DFT results

Formula; Space group; Method; Unit-cell edge length a [Å]; Lattice constant c [Å]; ρ_calc [g/cc]; Mean nearest-neighbour distance [Å]; Shortest bond length from Ta to its first coordination sphere [Å]; Largest Ta–ligand distance in the first coordination shell [Å]
ordered Ta0.5Nb0.5N; P3m1; GGA-PBEsol; 2.952; 16.61; 12.00; 2.192; 2.188; 2.201